DFT results

Calculations on a (110) slab of RhLa<sub>3</sub>Se<sub>2</sub> (I4/mmm) (t<sub>film</sub> = 12.1 Å) with optB88-vdW yield a workfunction of 2.94 eV.

Calculations on the (110) surface of MnN (I4/m) (5.3 Å film) with DFT-LDA yield a workfunction of 5.55 eV.

With r2SCAN meta-GGA, we obtain for a sheet of W<sub>2</sub>NbS<sub>5</sub>Te (remark: doubtful) a workfunction of 5.35 eV.

With DFT (PBEsol), we obtain for a (101) slab of Ga<sub>2</sub>MoNb<sub>2</sub> (P4/mbm) (t<sub>film</sub> = 6.2 Å) a workfunction of 4.03 eV.

With r2SCAN+rVV10, we obtain for a (101) slab of Al<sub>5</sub>AuRu<sub>4</sub> (P4/mmm) (t<sub>film</sub> = 8.9 Å) a workfunction of 3.91 eV.

Calculations on the (100) surface of W8Cr (I4/mmm) (9.4 Å film) with HSE06 hybrid DFT yield a workfunction of 4.25 eV.

Calculations on a (10-11) slab of V<sub>6</sub>Ta<sub>7</sub> (R-3m) (t<sub>film</sub> = 4.3 Å) with HSE06 hybrid DFT yield a workfunction of 4.05 eV.

With OFR2, we obtain for a (010) slab of NiCuMg<sub>2</sub>Ge<sub>2</sub> (Ibam) (t<sub>film</sub> = 12.3 Å) a workfunction of 3.69 eV.